r2SCAN predicts that orthorhombic Ca2Zn7Ga in Amm2 has a density of 5.43 g/cm³, an energy above competing phases of 26 meV/atom, a cohesive energy of 2.02 eV/atom and a states at Fermi level of 0.38 per eV per atom. r2SCAN+rVV10 predicts that hexagonal Hf2Sn in P6_3/mmc has a density of 12.49 g/cm³, an energy above competing phases of 61 meV/atom, a cohesive energy of 5.97 eV/atom and a states at Fermi level of 0.29 per eV per atom. r2SCAN+rVV10 gives monoclinic CsCd2I5 in P2_1/m a density of 4.79 g/cm³, an energy above competing phases of 53 meV/atom and a cohesive energy of 2.28 eV/atom. HSEsol gives monoclinic Cs2RbTe3 in C2/m a density of 4.29 g/cm³ and an energy above competing phases of 43 meV/atom.